Simulation summary

crystal  symmetry  functional  result
CaLa2MgIr  P4/mmm  DFT-r2SCAN  mean Bader charge (Ca) 0.56 e; mean Bader charge (La) 0.81 e; mean Bader charge (Mg) 1.06 e; mean Bader charge (Ir) -3.23 e
β-MgSO<sub>4</sub>  -  DFT-r2SCAN  electron mass (along a) 0.48 m_e; electron mass (along c) 0.51 m_e; electron mass (along b) 0.57 m_e
VEuO<sub>4</sub>  #88  DFT-r2SCAN  mean Bader basin volume (Eu) 14.4 Å³; mean Bader basin volume (V) 7.0 Å³; mean Bader basin volume (O) 13.1 Å³
Bi<sub>2</sub>PdNaCs  #63  r2SCAN+rVV10  electrons per atom (filled shells, Cs 5p) 6.0; band centre from the valence band top (filled shells, Cs 5p) -9.30 eV; electrons per atom (filled shells, Pd 4d) 9.4; band centre from the valence band top (filled shells, Pd 4d) -2.32 eV; electrons per atom (filled shells, Bi 6s) 1.8; band centre from the valence band top (filled shells, Bi 6s) -10.51 eV